DFT results

Formula	Space group	Case	measured	Functional	Remark	Result
K2ZnF4 (potassium tetrafluorozincate)	I4/mmm, tetragonal	-	-	r2SCAN	-	average lattice thermal conductivity at 300 K 2.106 W/m·K; phonon thermal conductivity κph in the plane normal to c at 300 K 2.379 W/m·K; lattice thermal conductivity κL along c at 300 K 1.560 W/m·K; directionally averaged lattice thermal conductivity at 300 K without isotope scattering 2.110 W/m·K
TiNb5	Cmmm, orthorhombic	pressure: 5 GPa	-	r2SCAN	-	largest Ti–ligand distance in the first coordination shell 2.852 angstrom; volume strain εV -2.889 %
MnAl2	P6/mmm, hexagonal	-	-	TM	not the ground state	total magnetic moment per atom 0.58 Bohr magnetons per atom
Cd3Zn4O7	R3m	-	-	SevenNet-l3i5 (machine-learned potential)	-	wavenumber of the lowest-lying optical phonon at the Brillouin zone centre (negative if imaginary) 25.05 cm-1
Ba2SrV2O8	R-3m, rhombohedral	-	-	PET-OMat-S+D3(BJ) (machine-learned potential)	without LO-TO splitting	highest Γ-point phonon frequency 881 cm-1
Cd3HgTe4	R3m, rhombohedral	-	-	r2SCAN	-	mean atomic volume 35.3 Å³/atom
CaAg2Se2	P-3m1	-	-	PBEsol	-	E_f -0.83 eV atom⁻¹
CaNiZn	Imma, orthorhombic	in the unit cell of CaNiAu	-	AM05	-	electronic DOS in a window of about ±0.2 eV centered on the Fermi energy 0.679 states/eV per atom
Zr4Pt3NiGe4	R3m	-	-	PBEsol	-	conduction-band effective mass 1.25 m_e
Be8SeO7	P3m1, trigonal	-	-	PBEsol	-	conduction-band effective mass 0.60 m_e
thortveitite-type scandium pyrogermanate	C2/m, monoclinic	-	refractive index = 1.847	HSE06+BSE	-	Eb^exc of the direct-exciton ground state 0.922 eV; lowest dipole-allowed exciton energy 5.499 eV; index of refraction at 589 nm (excitons included) 1.955
TiTa2	I4/mmm, tetragonal	in the unit cell of TiV2	-	N12	-	electronic DOS in a window of about ±0.2 eV centered on the Fermi energy 1.490 states/eV per atom; ⟨vF⟩ 4.244 10⁵ m/s; isotropically averaged Drude plasma energy 8.580 eV; intraband plasma frequency ωp (E ∥ ab) 8.940 eV; c-axis Drude plasma frequency 7.812 eV; mean ρ0 × λ over crystal directions 3.595 10⁻¹⁶ Ω m²